Simulation summary

1. low-density amorphous InGaZnO₄ (5.24 g/cm³), Ga atom (bonded to 5 O; 2.46 Å from the defect) at interstitial H (charge +1; as a hydroxyl; nearest metals Ga at 2.4 Å, Ga at 2.5 Å, Ga at 2.5 Å, Ga at 2.6 Å and Zn at 2.8 Å): HSE06 on r2SCAN geometries (remark: such values missed their lab check; a learned potential made the glass) ⁷¹Ga NMR quadrupolar coupling parameter C_Q -13.2 MHz
2. amorphous Ga₂O₃, Ga atom (neighbours O at 1.84, 1.89 and 1.90 Å; H at 1.56 Å; nearest metal Ga at 3.03 Å; 1.56 Å from the defect) at an O vacancy holding one H (charge +1; as H on metal; the missing O was bonded to 3 Ga; nearest metals Ga at 1.9 Å, Ga at 2.2 Å, Ga at 2.3 Å, Ga at 3.3 Å and Ga at 3.7 Å): r2SCAN meta-GGA (remark: such values missed their lab check; a learned potential made the glass) ⁷¹Ga NMR quadrupolar coupling parameter C_Q 24.8 MHz, EFG tensor asymmetry 0.79